As2PS6 (space group P-31m, no. 162)
functional: vdW-DF3-opt1
atomic volume: 20.2 Å³ per atom